Crystal; Space group; System; Functional; Remark; Result
ZrSnS2Se2; -; 2D sheet; HSE06 hybrid DFT; doubtful: so small a gap may close between the k-points; computed energy gap 0.03 eV
LuYAl2O6; P4/mmm; -; WC; -; hole effective mass (harmonic mean over directions) 0.737 m_e
LiAg3Al4O8; C2; -; DFT (PBEsol); -; "crystallographic density D_x 4.747 g/cm³; average distance from each atom to its closest neighbor 1.866 Å; a 7.823 Å; lattice constant b 7.459 Å; c 6.792 Å; interaxial angle β in the conventional cell 91.01 degrees"
BaAl4; I4/mmm; -; PET-OMat-S (machine-learned potential); -; mean atomic volume 23.8 Å3/atom